Computed values

Calculations on Ga3AlN2P2 (11-20) (R3m, No. 160) (5.3 Å thick film) with DFT (r2SCAN) yield an electron affinity χ of 4.44 eV.

With HSE03, we obtain for an isolated sheet of ZrTi3S4Se4 an electron affinity χ of 5.30 eV.